orthorhombic Ga1 In1 N1 Sb1 in Pmmm, #47 was studied in vdW-DF3-opt2, where its DOS within ~0.2 eV of E_F equals 0.571 states/eV per atom and its mean Fermi speed equals 6.309 10⁵ m/s. Within DFT-HSE06, hexagonal Ge1 Ru2 in P-62m, #189 is found to have a DOS within ~0.2 eV of E_F of 0.289 states/eV per atom, a modulus of rigidity (Hill average) of 106.6 GPa, an isotropic Young's modulus in the Voigt–Reuss–Hill (VRH) scheme of 281.1 GPa, a C11 of 387.5 GPa, a C12 of 244.1 GPa and a C13 of 171.3 GPa. Within DFT-PBEsol, tetragonal Al2 Co3 in P4/mmm, #123 (+1.5% (001) biaxial strain) is found to have a DOS within ~0.2 eV of E_F of 0.746 states/eV per atom, a degree of spin polarisation around E_F of -38.10 %, a maximum local spin moment of 1.776 Bohr magnetons, a magnetocrystalline anisotropy energy (positive for an easy axis) of -0.008 meV per atom, a volumetric magnetocrystalline anisotropy K_mc (positive for easy axis, negative for easy plane) of -0.120 MJ/m³ and an atomic orbital magnetic moment (most magnetic element) of 0.029 Bohr magnetons. Ru3RhCo6 in P3m1 (+1.5% uniaxial strain along [1-100]) was studied in DFT-PBEsol (remark: doubtful), where its DOS within ~0.2 eV of E_F equals 1.086 states/eV per atom and its energy difference ΔE with respect to the unstrained lattice equals 9.815 meV per atom. SnSeTe in P3m1 was studied in rev-vdW-DF2, where its DOS within ~0.2 eV of E_F equals 0.554 states/eV per atom and its mean Fermi speed equals 7.341 10⁵ m/s. orthorhombic Fe1 Mn1 Ni5 Pt1 in Amm2, #38 (lattice parameters set to MnFeCoNi5 values) was studied in r2SCAN+rVV10, where its DOS within ~0.2 eV of E_F equals 0.434 states/eV per atom, its degree of spin polarisation around E_F equals -37.26 % and its maximum local spin moment equals 3.587 Bohr magnetons. Within WC, tetragonal Ru1 Ti3 Zn2 in P4/mmm, #123 (under uniaxial strain of +3% in the [001] direction) is found to have a DOS within ~0.2 eV of E_F of 0.497 states/eV per atom. monoclinic S5 Ta1 Te1 Zr2 in Cm, #8 (-1% (001) biaxial strain) was studied in rVV10 (remark: doubtful), where its DOS within ~0.2 eV of E_F equals 0.466 states/eV per atom. Within OFR2, Cu3Au-type Ni3In is found to have a DOS within ~0.2 eV of E_F of 0.852 states/eV per atom, a mean Fermi speed of 2.602 10⁵ m/s, a degree of spin polarisation around E_F of -58.78 % and a maximum local spin moment of 0.279 Bohr magnetons. Sc4SbTe4 in C2/m (+2% uniaxial strain along [001]) was studied in HISS, where its DOS within ~0.2 eV of E_F equals 0.251 states/eV per atom, its energy difference ΔE with respect to the unstrained lattice equals 2.189 meV per atom and its uniaxial stress (tension positive) equals 1.244 GPa. TaMo2 in Fd-3m was studied in DFT-r2SCAN, where its DOS within ~0.2 eV of E_F equals 0.932 states/eV per atom. Ta2SiC in P63/mmc was studied in DFT-PBEsol, where its DOS within ~0.2 eV of E_F equals 0.329 states/eV per atom. Mg5PdIn2 in I4/mmm was studied in HSE03 (remark: doubtful), where its DOS within ~0.2 eV of E_F equals 0.395 states/eV per atom. Hf2NbS3Te3 in P3m1 (-2% biaxial strain in the (0001) plane) was studied in HSE06+D3(BJ), where its DOS within ~0.2 eV of E_F equals 0.356 states/eV per atom. Within vdW-DF3-opt2, B1 CdO (-2% (001) biaxial strain) is found to have a DOS within ~0.2 eV of E_F of 0.141 states/eV per atom, an energy difference ΔE with respect to the unstrained lattice of 7.469 meV per atom and an average in-plane stress (tensile positive) of -4.683 GPa. Within HSE12s, orthorhombic Al1 Cu1 Zr1 in Imma, #74 is found to have a DOS within ~0.2 eV of E_F of 0.417 states/eV per atom, a degree of spin polarisation around E_F of -2.67 % and a maximum local spin moment of 0.803 Bohr magnetons.